DFT results

formula & space group & functional & formation energy from the elements [eV atom⁻¹] \\
\hline
TaYEu2O7 & Cmcm & r²SCAN & -3.38 \\
AgMgCa4 & F-43m & r²SCAN & -0.15 \\
Cu2AgCsSe2 & C2/m & r2SCAN+rVV10 & -0.48 \\
Na3Cm2(BO3)3 & Amm2 & r²SCAN & -2.79 \\
Mn7Ti5 & P-3m1 & r²SCAN & -0.10 \\
Np2SrK3O9 & P-3m1 & r²SCAN & -2.72 \\
Cr2FeCsO8 & P-3 & r2SCAN+U & -1.82 \\
Mn4MgP2 & Cmmm & r²SCAN & -0.34 \\
BaSF6 & C2 & r²SCAN & -2.57 \\
Nd2PrNa3Te6 & C2/m & r2SCAN+rVV10 & -1.58 \\
In3ErDy2Te6 & C2/m & r2SCAN+rVV10 & -1.13 \\
TmDyK2S4 & P2/m & r2SCAN+rVV10 & -2.21 \\
LaMg7Ag5 & Imm2 & r²SCAN & -0.18 \\
MnLa2Si & Amm2 & r²SCAN & -0.43 \\
La3CsCCl6 & C2/m & r2SCAN+rVV10 & -2.35 \\
Ir4RuFe3 & Pmma & r²SCAN & -0.09 \\